First-principles data

RuMo (space group P-6m2), under +1.6% of biaxial strain in the (0001) plane / GGA-PBEsol / density of states within about 0.4 eV of the Fermi level 0.995 states/eV per atom
AlGaN2 (space group Cm) / LDA / volume 11 Å³/atom
Zr2CSi (space group Pmc21), (010) face, 15.1 Å film / GGA-PBEsol / density of states within about 0.2 eV of the Fermi level 0.402 states/eV per atom
4H-silicon carbide, (10-10) face, 5.4 Å film, hydrogen-capped / HSEsol / calculated band gap 4.1 eV [lab value: bulk SiC (4H, P63mc): band gap 3.3 eV (approximate)]